Computed values

Sr2CuP2O8 (space group C2/m), (001) surface, 12.6 Å film
functional: HSE06
remark: not the ground state
calculated energy gap: 3.67 eV

Pb3CdSeTe3 (space group Cm), (010) surface, 8.8 Å thin film
functional: LDA
calculated energy gap: 0.92 eV

niobium gallium fluoride NbGaF6 (space group P-1)
functional: TM
calculated energy gap: 2.91 eV

calcium magnesium copper selenide Ca2Mg2CuSe5 (space group Imm2)
functional: revTPSS
calculated energy gap: 0.00 eV

Ti4N4SO (space group Cm)
functional: evGW@r2SCAN
calculated energy gap: 3.89 eV

intermetallic CaAu2AgAl2 (space group P-3m1)
functional: PBEsol
calculated energy gap: 0.00 eV

Sc2SiGeO7 (space group Imma)
functional: r2SCAN0
calculated energy gap: 6.52 eV

strontium titanium fluoride SrTiF6 (space group R-3m), (11-20) surface, 14.3 Å thin film
functional: HSE06
calculated energy gap: 6.80 eV